Relaxed structures from a DFT study of the aqueous cleavage of the Si-Si bond of Si(OH)3-SiF3 (a cluster model of silicon) by F⁻; 3 further explicit waters

They can include metastable forms and fragments. Learned potentials proposed many of the starting structures.

The reactants' complex (4 F, 9 H, 6 O and 2 Si atoms, charge -1, singlet), relaxed in B3LYP-D4 in a continuum of water:
21
pbc="F F F"
O -1.314 0.72 0.233
Si -0.657 -0.735 0.579
O 0.918 -0.632 0.958
O -1.009 -1.814 -0.588
Si -1.73 -1.615 2.457
F -3.327 -1.745 2.307
F -1.253 -3.089 2.89
F -1.527 -0.726 3.782
F 2.207 1.318 0.064
O 0.221 2.85 0.72
O 0.239 -1.356 -2.891
O 1.488 1.011 -2.423
H -0.811 1.55 0.472
H 1.481 0.146 0.613
H -0.566 -1.693 -1.48
H 0.288 3.093 1.656
H 1.065 2.36 0.511
H 0.932 -2.012 -3.059
H 0.723 -0.502 -2.729
H 0.857 1.726 -2.597
H 1.774 1.145 -1.477

The products' complex (4 F, 9 H, 6 O and 2 Si atoms, charge -1, singlet), relaxed in B3LYP-D4 in a continuum of water:
21
pbc="F F F"
O -0.587 -0.605 -1.812
Si -1.115 0.749 -1.213
O -2.06 0.692 0.115
O 0.099 1.833 -0.822
Si 1.189 1.762 1.416
F 1.179 0.203 1.066
F 2.281 2.523 0.532
F 1.907 1.754 2.862
F -2.025 1.57 -2.288
O -0.661 -2.787 -0.328
O -1.743 -1.424 1.75
O 2.083 -0.885 -1.816
H 2.337 -0.633 -0.917
H -1.946 -0.067 0.748
H 0.783 1.974 -1.494
H -0.618 -1.972 -0.918
H 0.26 -3.062 -0.212
H -1.296 -2.014 1.087
H -1.074 -1.25 2.429
H 1.091 -0.773 -1.826
H -0.085 2.414 1.638

An intermediate (4 F, 9 H, 6 O and 2 Si atoms, charge -1, singlet), relaxed in B3LYP-D4 in a continuum of water:
21
pbc="F F F"
O 1.718 1.727 -2.187
Si 0.894 1.363 -0.767
O -0.726 1.801 -0.586
O 1.642 0.423 0.423
Si 0.182 -0.65 -1.906
F -0.831 -1.698 -1.174
F 1.38 -1.653 -2.381
F -0.6 -0.397 -3.317
F 1.424 2.816 -0.013
O 0.926 -1.885 1.708
O -2.842 0.35 0.593
O -1.775 -1.728 2.133
H 2.211 2.564 -2.179
H -0.867 2.672 -0.181
H 1.192 -1.077 1.207
H 1.159 -2.629 1.131
H 2.118 0.931 1.1
H -2.08 0.808 0.18
H -2.444 -0.365 1.137
H -0.797 -1.797 1.996
H -1.884 -1.576 3.083

An intermediate (4 F, 9 H, 6 O and 2 Si atoms, charge -1, singlet), relaxed in B3LYP-D4 in a continuum of water:
21
pbc="F F F"
O -0.409 0.299 1.597
Si 1.107 -0.28 1.697
O 1.084 -1.896 1.729
O 2.095 0.389 0.59
Si 0.29 1.056 -2.974
F 1.073 -0.005 -1.884
F 0.336 2.385 -1.904
F -1.278 0.573 -2.521
F 1.77 0.147 3.1
O -0.28 -3.091 -0.216
O -0.807 2.698 0.584
O -2.023 -0.999 -0.331
H -0.335 3.407 1.047
H 0.604 -2.387 0.999
H 1.811 0.323 -0.346
H 0.239 -3.133 -1.034
H -0.958 -2.383 -0.373
H -0.394 2.653 -0.304
H -0.545 1.237 1.263
H -1.814 -0.462 -1.12
H -1.566 -0.532 0.4

A reactant or product on its own (3 F, 3 H, 3 O and 2 Si atoms, singlet), relaxed in B3LYP-D4 in a continuum of water:
11
pbc="F F F"
O 1.363 -0.586 1.087
Si 0.091 0.315 0.614
O -1.207 0.254 1.6
O 0.373 1.918 0.498
Si -0.4 -0.591 -1.482
F 0.739 -0.324 -2.577
F -1.744 0.005 -2.119
F -0.609 -2.18 -1.47
H 1.799 -0.452 1.944
H -1.542 -0.602 1.909
H 1.137 2.242 -0.004
